Simulation summary

an O vacancy near the interface of amorphous Al2O3 on β-Ga2O3(-201) (1.0 Å into the amorphous Al2O3 from interface 2, total charge 0, reaction: the O vacancy + H2 → 2 H on its cations) was studied in r²SCAN + transition-state theory with a kT/h prefactor (remark: one path at one site in one model; not checked against measurements), where its log10 of the zero-point-corrected forward rate per second (at 125 °C) equals 2.3, its log10 of the zero-point-corrected forward rate per second (at 400 °C) equals 6.9, its log10 of the zero-point-corrected reverse rate per second (at 125 °C) equals -21.5 and its log10 of the zero-point-corrected reverse rate per second (at 400 °C) equals -7.2.

CH₃CH(CH₃)OH* → CH₃CH(CH₃)O* + H* on Ru(0001) with 3.1 Me-amd per nm² (1.59 nm² cell, Me-amd: N,N'-dimethylacetamidinate) was studied in optB88-vdW//rev-vdW-DF2 (remark: the same calculation in rev-vdW-DF2 missed its lab check on clean surfaces' barriers; it binds differently on the clean surface; the clean surface's cell may differ in width), where its energy of the transition state less that on the clean surface, both relative to the gas equals 0.48 eV.

the product-side complex on the gas-phase ligand-exchange pathway from SnH₂Cl₂ + AlH₃ to SnH₃Cl + AlH₂Cl (multiplicity: singlet) was studied in ωB97M-V//ωB97X-D3(BJ) (remark: not checked against measurements), where its enthalpy at 298 K relative to the separated reactants equals -138.2 kJ/mol.

vacancy-compensated Al-doped Hf₀.₇₅Zr₀.₂₅O₂ (monoclinic, P21/c) with 6.25% Al on cation sites and 1.56% vacancies on O sites (fully relaxed Hf₂₃Zr₇Al₂O₆₃ supercell, one special quasi-random structure) was studied in DFT-r2SCAN, where its mean static permittivity (at fixed strain) equals 17.8, its lowest principal static permittivity (at fixed strain) equals 15.0, its middle principal static permittivity (at fixed strain) equals 18.2 and its highest principal static permittivity (at fixed strain) equals 20.1.